With PBE, we obtain for cadmium dolomite (MgCdC₂O₆) ((0001) in-plane biaxial strain of -1%) an ε⊥ (normal to the (0001) plane) of 1.121 %.
With LDA, we obtain for Nb2CN (R-3m) (+2.4% biaxial strain in the (0001) plane) an ε⊥ (normal to the (0001) plane) of -2.244 %.
Calculations on KTiSe2 (R3m) (-4.5% biaxial strain in the (0001) plane) with PBEsol yield an ε⊥ (normal to the (0001) plane) of 2.974 %.
Calculations on MgZn₂O₃ (P3m1) ((0001) in-plane biaxial strain of +0.75%) with PBE yield an ε⊥ (normal to the (0001) plane) of -0.750 %.